DD-PBE0 on HSE06 geometries run on tetragonal hafnium silicate (I4₁/amd), (Si_Hf–F_O) defect complex, charge +2, spin 1/2, about C1 symmetry, nucleus: Si with 4 O at 1.57 to 1.67 Å, 1.67 Å from the atom with the most spin finished: net spin within the atom's Voronoi cell = -0.014 electrons
PW6B95-D3(BJ)//ωB97X-D3(BJ) run on gas-phase adduct of BBr₃ with PH₃ preceding protonolysis to BBr₂PH₂ and HBr, singlet spin state (remark: not checked against measurements) finished: H − H(separated reactants) at 298 K = -44.3 kJ/mol
harmonic transition-state theory on RPBE//rev-vdW-DF2 run on H abstraction from HCOOH* forming HCOO* and H* on Mo(321) functionalized with 1.8 acac per nm², 1.67 nm² cell, acac: acetylacetonate (remark: the layer has a lower arrangement that the search missed) finished: log10 kf(200 °C) in s⁻¹ = 5.9, log10 kf(300 °C) in s⁻¹ = 7.1, log10 kf(400 °C) in s⁻¹ = 7.9, log10 of the reverse rate constant in s⁻¹ at 300 °C, per site at unit coverages = -0.2
r2SCAN with semicore states run on amorphous In-Zn oxide (In:Zn = 1:2), O atom (bonded to 4 Zn at 1.95 to 2.06 Å), defect-free, quenched sample 5 (remark: such values missed their lab check; a learned potential made the glass) finished: ¹⁷O quadrupolar coupling constant C_Q = -2.10 MHz
PBEsol on HSE06 geometries run on zinc-blende GaP (F-43m), Cd on Ga's site next to a vacancy of P, charge +1, spin 1/2, about Cs symmetry, nucleus: Ga with 4 P at 2.36 to 2.39 Å, 3.68 Å from the atom with the most spin, mean of 2 alike, the lower in isotropic coupling's size of 2 such (remark: this charge is never the stable one; the isotropic part lacks core polarization) finished: isotropic hf interaction constant a of ⁶⁹Ga = 13.9 MHz, axial hyperfine coupling constant b of ⁶⁹Ga (with A∥ = a + 2b) = 1.93 MHz
r2SCAN on HSE06 geometries run on cubic boron nitride (F-43m), N_B defect, charge +1, spin 1/2, about C3v symmetry, nucleus: B with 4 N at 1.51 to 1.57 Å, 1.51 Å from the atom with the most spin, mean of 3 alike (remark: in a test radical the isotropic part was over 25% off the all-electron value) finished: a_iso(¹¹B) = -19.2 MHz, b(¹¹B) (A∥ = a + 2b) = 2.41 MHz
DD-PBE0 on HSE06 geometries run on wurtzite aluminum nitride, (Ti_Al–Ge_Al) defect complex, charge +1, spin 1/2, about Cs symmetry, nucleus: Ti with 4 N at 1.95 to 2.11 Å, part of the defect and with the most spin (remark: transition-metal guests' couplings missed their lab check; the orbital term is left out, and may be large) finished: ⁴⁷Ti anisotropic hyperfine coupling b (A∥ = a + 2b) = 15.5 MHz
DD-PBE0 on HSE06 geometries run on hexagonal lanthanum oxide (P-3m1), (Sr_La–Al_La) defect complex, charge 0, spin 1/2, about C1 symmetry, nucleus: O with 5 La at 2.63 to 2.79 Å and 3 O at 2.74 to 2.98 Å, with the most spin (remark: a lower, rearranged state exists) finished: isotropic part of the ¹⁷O hyperfine tensor = -44.2 MHz, electron–nuclear dipolar coupling constant T for ¹⁷O (A∥ = A_iso + 2T) = -119 MHz, CQ(¹⁷O) = -14.6 MHz, net spin within the atom's Voronoi cell = 0.820 electrons
HSE06 on r2SCAN geometries run on non-crystalline In–Ga–Zn oxide with [In]:[Ga]:[Zn] = 3:1:1, In atom (bonded to 5 O; 3.51 Å from the defect) at an O vacancy holding one H (charge -1; as H on metal; the missing O was bonded to 2 In and 2 Zn; nearest metals Zn at 1.7 Å, In at 2.2 Å, Zn at 2.3 Å, In at 2.6 Å and Zn at 3.7 Å) (remark: such values missed their lab check, which had only other elements; a learned potential made the glass; it may ionize in a larger cell; metals trap two of the electrons, and in HSE06 such forms are almost never as stable as charge +1) finished: indium-115 quadrupolar coupling C_Q = 229 MHz
ωB97M-V/SMD//B3LYP-D4 with no outer waters run on [Sr(C₆H₆O₇)(H₂O)₆](aq), dodecahedral, singlet, ligand bound by 2 carboxyl O, protonated at alcohol O and carboxyl O; ligand, in any protonation state: citrate finished: orbital energy of the HOMO = -9.705 eV, ε_LUMO (orbital may be diffuse) = 0.395 eV, ΔG_solv (implicit solvent) = -343.7 kJ/mol, dipole moment μ = 38.47 D
LAK with a full core hole on r2SCAN geometries run on non-crystalline In–Ga–Zn oxide with [In]:[Ga]:[Zn] = 1:1:2, O atom (neighbours Zn at 1.89 Å (which has 4 O), In at 2.12 Å (6 O), In at 2.13 Å (6 O)), pristine structure from quench run 8, 1 eV line broadening, absolute energy scale set by the measured peak of ZnO (remark: not checked against measurements; a learned potential made the glass) finished: peak absorption cross section at the oxygen K edge (1st peak out of 4) = 0.72 Mb, O K-edge absorption cross section at the 2nd of 4 peaks = 0.63 Mb, O K-edge XANES peak cross-section (peak 3 of 4) = 0.77 Mb, O K-edge NEXAFS peak height (absolute cross section, 4th of 4 peaks) = 0.48 Mb
DFT-r2SCAN run on amorphous oxide of In and Zn in the atomic ratio 1:1, In atom (bonded to 6 O; 3.57 Å from the defect) at interstitial H (charge -1; as a hydroxyl; nearest metals In at 2.6 Å, Zn at 2.6 Å, In at 2.6 Å, In at 2.9 Å and Zn at 2.9 Å) (remark: not checked against measurements; a learned potential made the glass; metals trap two of the electrons, and in HSE06 such forms are almost never as stable as charge +1; includes a lasting rearrangement of the glass; without the cell's charged background, about 0.2 eV higher per unit of positive charge; with the core hole its sign may differ) finished: In 1s XPS binding energy shift (initial-state approximation) referenced to the mean of all In sites in the defect-free film = -0.14 eV, change in the atom's initial-state In 1s binding energy on introducing the defect = 0.07 eV
DD-RSH-CAM run on Ga3AlP4 (P-43m), interstitial Ta, an ordered alloy (remark: a lower state may be missing; this method missed its lab check on levels) finished: ZPL (e⁻ capture at q = +2) = 1.25 eV, reorganization energy for electron capture by the q = +2 defect = 0.15 eV, ⟨ħω⟩ (e⁻ capture, initial q = +2) = 30 meV, Huang–Rhys factor (lower bound) for electron capture in the +2 charge state = 4.9, classical barrier for electron capture by multiphonon emission at a center of charge +2 = 2.04 eV, luminescence band maximum for radiative capture of an electron by the defect with charge +2 = 1.10 eV
DFT-HSE06 run on monoclinic ZrO2 (P21/c), Au on Zr's site, charge +2, spin 1/2, about C1 symmetry, nucleus: O with 4 Zr at 2.16 to 2.28 Å, 2.54 Å from the atom with the most spin finished: isotropic part of the ¹⁷O hyperfine tensor = -6.62 MHz, electron–nuclear dipolar coupling constant T for ¹⁷O (A∥ = A_iso + 2T) = -5.13 MHz, CQ(¹⁷O) = -0.62 MHz, ηQ = 0.79, net spin within the atom's Voronoi cell = 0.027 electrons, integrated s spin density inside the atomic PAW sphere = 0.001 electrons
PBEsol ΔSCF on r2SCAN+rVV10 geometries run on OH-terminated amorphous HfO₂ (6.7 OH nm⁻²), C atom (bonded to 3 H and C; one of 2 alike) of intact adsorbed acetylacetone (enol), adsorbed at a surface density of 0.84 × 10¹⁴ per cm² (remark: not checked against measurements; one small patch, and a learned potential made the glass) finished: ΔBE(C 1s) relative to the C bonded to 3 H and C in gaseous acacH, average of 2 such atoms = -1.18 eV
DFT-r2SCAN run on cubic vanadium carbide (Fm-3m), [100] tensile deformation with full transverse and shear relaxation finished: dilatation at 1% applied strain in tension = 0.6 %, dilatation at 2.5% applied strain in tension = 1.6 %